Computed values

ordered Mg₀.₅Zn₀.₅Se [No. 115], Fe on the Zn site, an ordered alloy by DFT-HSE06 → minimum Fe–Se interatomic distance in charge state 0 2.49 angstrom, off-center displacement of Fe (charge state 0) 0.00 angstrom